Calculated properties

Within HSE06@PBE, the (100) surface of Na<sub>3</sub>HF<sub>2</sub> (C2/m) (15.1 Å thick film) is found to have a calculated minimum vertical band gap of 4.559 eV.
Within r²SCAN+rVV10, LuTaS<sub>2</sub>Se<sub>2</sub> (Pm) (remark: doubtful: the gap is so narrow that the bands may be crossed or inverted) is found to have a calculated minimum vertical band gap of 0.146 eV.
Within RPBE, the (100) surface of CdZn<sub>4</sub>SSe<sub>4</sub> (Imm2) (4.0 Å thick film) is found to have a calculated minimum vertical band gap of 2.702 eV.
The (100) surface of ordered Mg<sub>0.8</sub>Zn<sub>0.2</sub>O (C2/m) (12.9 Å thick film) was studied in GGA-PBEsol, where its calculated minimum vertical band gap equals 0.186 eV.